First-principles data

formula; symmetry; case; functional; remark; result
surface reaction TaI₃(a) → TaI₂(a) + I(a) on the N termination of ε-TaN(101̄1); -; -; optB88-vdW//rev-vdW-DF2; the same calculation in rev-vdW-DF2 missed its lab check; activation barrier from the adsorbed reactant 0.02 eV
free-standing (101) slab of tetragonal (P42/nmc) Hf₀.₅Zr₀.₅O₂ with 5 cation layers; -; indexed with a = 3.6 Å, b = 3.6 Å, c = 5.2 Å, alternating Hf/Zr layers, coverage of 4 H₂O per 45 Å² surface cell on each side; r2SCAN+rVV10; "not checked against measurements; it may have no barrier to the lower form; sensitive to the arrangement of H; only metastable"; "mean bond length in cation layer 1 (counted from the face with the higher vacuum level) 2.124 Å; mean bond length in cation layer 2 (counted from the face with the higher vacuum level) 2.145 Å; mean bond length in cation layer 3 (counted from the face with the higher vacuum level) 2.145 Å; mean bond length in cation layer 4 (counted from the face with the higher vacuum level) 2.145 Å; mean bond length in cation layer 5 (counted from the face with the higher vacuum level) 2.123 Å"
reaction Ni(tmeda)Cl2* → Ni(CH3N(CH2)CH2CH2N(CH3)CH3)Cl2* + H* on Ni/Si-terminated NiSi(111) precovered with 2.6 Si per nm²; -; 1.54 nm² cell, tmeda: tetramethylethylenediamine; rev-vdW-DF2; this method missed its lab check on clean surfaces' barriers; energy of the transition state relative to the gas-phase reactant 0.07 eV
Ti3SiC2; P63/mmc; -; HSE06; not checked against measurements; "Fermi surface area summed over both spins 20.5 Å⁻²; mean Fermi velocity 6.74 ×10⁵ m/s; density of states at the Fermi level 0.302 states/(eV atom)"
a-Si₃N₄ with an areal density of 4.3 per nm² for NH₂ and 4.3 per nm² for NH; -; "reaction [C2H3O2]* + Mo(NMe2)4 → NMe2* + [C2H3O2]Mo(NMe2)3 (Mo(NMe2)4 = tetrakis(dimethylamido)molybdenum) at a full inhibitor layer of acetic acid (bound by AcOH + NH2* → C2H3O2* + NH3; 4.3 per nm²), less one molecule per cell,, slab cell with a surface area of 1.16 nm²"; r2SCAN+rVV10; "not checked against measurements; its edge-sharing tetrahedra may be unusually reactive; one patch of a glass that a learned potential made; the slab has a lower form"; "reaction energy (from the separated reactants to the adsorbed products) -1.25 eV; reaction energy (from the separated reactants to the separated products) -0.42 eV"
gaseous CH2I2; -; name: diiodomethane; B2GP-PLYP-D3(BJ)//ωB97X-D3(BJ); not checked against measurements; "adiabatic ionization energy (the cation is rearranged) 9.01 eV; vertical electron affinity 0.17 eV; adiabatic electron affinity (the anion is in loosely held pieces) 1.09 eV"
gas-phase reaction LaI2 → LaI + I; -; -; a collision-limit estimate on CCSD(T)//PBE0-D3(BJ); "not checked against measurements; a ground state's spin is unsure"; "log10 of an upper bound on the high-pressure rate constant in s⁻¹ (200 °C) -24.1; log10 of an upper bound on the high-pressure rate constant in s⁻¹ (300 °C) -17.2; log10 of an upper bound on the high-pressure rate constant in s⁻¹ (400 °C) -12.4"
monoclinic zirconia; -; copper replacing zirconium (Cu_Zr), charge -2, spin 1/2, about C1 symmetry, nucleus: Cu with 4 O at 1.91 to 2.10 Å, part of the defect and with the most spin; r2SCAN on HSE06 geometries; -; net spin on the atom (in its Voronoi cell) 0.665 electrons